* clean InP(110), reaction H2Se(g) → SeH* + H* (dissociative adsorption; SeH goes to the In atom and H to the P atom) at two bonded surface atoms (bare In and bare P), 1.47 nm² cell: r2SCAN+rVV10 length of the new Se-In bond in the product 2.54 Å, length of the new H-P bond in the product 1.42 Å